DFT results

When B1 Ga3 In2 P6 (space group Pmm2) is calculated with PBEsol, the lowest optical phonon frequency at Γ (imaginary shown as negative) is 48.49 cm-1.
We ran HSE06 on Ca3AuN (space group Pm-3m) (-1.2% uniaxial strain along [001]) and found that its lowest optical phonon frequency at Γ (imaginary shown as negative) is 71.99 cm-1.
When Cs2 Na1 Nb1 Se4 (space group I4̄2m) is calculated with SevenNet-0 (machine-learned potential), the lowest optical phonon frequency at Γ (imaginary shown as negative) is 28.27 cm-1.
When Hf3 Mg1 N4 (space group Pm3̄m) is calculated with GAM, the lowest optical phonon frequency at Γ (imaginary shown as negative) is 141.9 cm-1.
When Mn2VAl3 (space group P4/mmm) is calculated with HSE06 (remark: doubtful), the lowest optical phonon frequency at Γ (imaginary shown as negative) is 121.9 cm-1.
When Nb5 Ti1 (space group Cmmm) (at p = 7.5 GPa) is calculated with r2SCAN, the lowest optical phonon frequency at Γ (imaginary shown as negative) is 100.0 cm-1.
When Co2 Ta1 (space group Cmmm) is calculated with HSE06, the lowest optical phonon frequency at Γ (imaginary shown as negative) is 98.06 cm-1.
When C1 Cr1 (space group Cmcm) (same cell size and shape as CrB) is calculated with r2SCAN, the lowest optical phonon frequency at Γ (imaginary shown as negative) is -193.3 cm-1.